{"formula": "Sr9P5N", "sg": "Cm", "xc": "BLYP", "hole effective mass (harmonic mean over directions) [mₑ]": 0.863}
{"formula": "AgLi4Cl5", "sg": "R-3m", "xc": "r²SCAN+D3(BJ)-ATM", "hole effective mass (harmonic mean over directions) [mₑ]": 2.812}
{"formula": "potassium trifluorostannate(II)", "sg": "P21/m", "xc": "DFT-r2SCAN", "remark": "doubtful", "hole effective mass (harmonic mean over directions) [mₑ]": 2.366}
{"formula": "SnCdPb4S6", "sg": "P-3m1", "xc": "N12", "hole effective mass (harmonic mean over directions) [mₑ]": 0.248}